DFT results

crystal  case  method  remark  result
a free-standing (100) film of 6 cation layers cut from polar orthorhombic (Pca21) ZrO2  polar axis c, with 2 H2O taken up on each face per 26 Å² cell  r²SCAN+rVV10  not checked against measurements  projection of the mid-slab polar displacement onto its bulk direction, normalized by the bulk magnitude 96 %; in-plane cation–anion polar displacement magnitude δ_∥ at the film center 0.278 Å; size of the out-of-plane polar shift between the cation and anion sublattices in the middle of the film 0.000 Å
freestanding Hf0.5Zr0.5O2 membrane with (111) faces and 5 cation layers, derived from the polar oIII polymorph (Pca2_1)  polar axis c, Hf and Zr in alternate planes, with 1 HCl taken up on each face per 45 Å² cell  r²SCAN+rVV10  not checked against measurements  projection of the mid-slab polar displacement onto its bulk direction, normalized by the bulk magnitude 74 %; in-plane cation–anion polar displacement magnitude δ_∥ at the film center 0.213 Å; surface-normal component of the polar displacement at mid-thickness (cations vs. anions, toward the positive face) 0.063 Å